Simulation summary

## HNMe2 adsorbed on chlorinated α-Al2O3(0001), with 5.1 terminal Cl and 5.1 bridging OH per nm², molecularly adsorbed at 0.73 per nm²
r²SCAN+rVV10 results
remark: distant slab atoms move, so it may depend on the cell's size; at best metastable, as a reacted form is lower in r2SCAN+rVV10
shortest adsorbate–surface N–Al distance: 2.06 angstrom
maximum change in C–N bond length upon adsorption: 0.038 angstrom
maximum change in C–H bond length upon adsorption: -0.014 angstrom
maximum change in N–H bond length upon adsorption: 0.010 angstrom